Compound & System & Theory & Remark & Result \\
\hline
H$_{2}$O$_{2}$ on pristine rutile-type SnO$_{2}$(110) & molecular adsorption, coverage 0.78 nm⁻² & r²SCAN+rVV10 & at best metastable, as a reacted form is lower in r2SCAN+rVV10 & slab deformation energy 0.18 eV; deformation energy of the adsorbate 0.13 eV; adsorbate-surface interaction energy relative to the deformed fragments -1.97 eV; nonlocal vdW term of the adsorption energy -0.21 eV; ΔE$_{ZPE}$ on adsorption 0.07 eV; highest harmonic ν̃ of the adsorbate 3611 cm-1 \\
octafluorocyclobutane adsorbed on aminated monoclinic HfO2(001), with 3.8 bridging NH2 and 3.8 bridging OH per nm² & coverage 0.95 per nm², intact & r²SCAN+rVV10 & the surface is metastable, as it has a lower form & slab deformation energy 0.01 eV; deformation energy of the adsorbate 0.01 eV; adsorbate-surface interaction energy relative to the deformed fragments -0.52 eV; nonlocal vdW term of the adsorption energy -0.35 eV \\